DFT results

Crystal; Symmetry; Theory; Mixing enthalpy with respect to Fm-3m TlBr and Fm-3m TlCl [meV atom⁻¹]
Tl2BrCl; P4/mmm; MACE-MPA-0 (machine-learned potential); 5.433